Compound; System; Theory; Remark; Energy measured from that of the polar phase [meV per 4-atom cell]
SnS-structured monolayer GeTe; displacement rotated to the zigzag direction, cell fixed to the polar phase; DFT (r2SCAN); "not checked against measurements; the gap closes, so it's sensitive to the k-mesh"; 140.51
single layer SnSiSe2 of SnS type (upper: Si and Se, lower: Sn and Se); paraelectric reference structure, own optimized lattice constants; DFT (LDA); not checked against measurements; 80.15
SnS-structured monolayer SnSe; at +4% strain along the armchair axis with the other axis held, in a form that is relaxed from a start with the two planes slid opposite ways, and the metals close together between the chalcogens, on the polar form's lattice; DFT (LDA); not checked against measurements; 261.24
single layer PbSnTe2 of SnS type (upper: Sn and Te, lower: Pb and Te); with no polar displacement, on the polar form's lattice; HSE06 on r2SCAN+rVV10 geometries; not checked against measurements; 7.88
monolayer SnSiSeTe in the SnS structure (Si, Te above, Sn, Se below); diagonal-displacement phase, variable-cell relaxed; DFT (PBEsol); "not checked against measurements; the gap closes, so it's sensitive to the k-mesh"; 3.39
monolayer SiGeSeTe in the SnS structure (Si, Te above, Ge, Se below); displacement rotated to the zigzag direction, cell fixed to the polar phase; DFT (LDA); "not checked against measurements; the gap closes, so it's sensitive to the k-mesh"; 18.13
single layer SiGeTe2 of SnS type (upper: Si and Te, lower: Ge and Te); with no polar displacement, on the polar form's lattice; HSE06 on r2SCAN+rVV10 geometries; not checked against measurements; 174.62
monolayer SnS in the SnS-type structure; at -2% strain along the zigzag axis with the other axis held, in a form that is relaxed from a start with the two planes slid opposite ways, and the metals close together between the chalcogens, on the polar form's lattice; DFT (LDA); not checked against measurements; 464.43
SnS-structured monolayer GeSe; at +4% strain along the zigzag axis with the other axis held, in a form that is relaxed from a start with the two planes slid opposite ways, and the metals close together between the chalcogens, on the polar form's lattice; DFT (PBEsol); "not checked against measurements; the gap closes, so it's sensitive to the k-mesh"; 212.24
one monolayer of Pb2SeTe in the SnS structure type, oriented with Pb,Se above and Pb,Te below; with no polar displacement, on the polar form's lattice; DFT (LDA); "not checked against measurements; it has no polar well"; 0.02
one monolayer of Sn2SeTe in the SnS structure type, oriented with Sn,Se above and Sn,Te below; paraelectric reference structure, own optimized lattice constants; DFT (LDA); not checked against measurements; 8.26
an SnS-type monolayer of Si2SeTe (Si and Se above, Si and Te below); in a form with no polar shift, on its own relaxed lattice; DFT (r2SCAN); "not checked against measurements; the gap closes away from the polar form, so it's sensitive to the k-mesh"; 200.88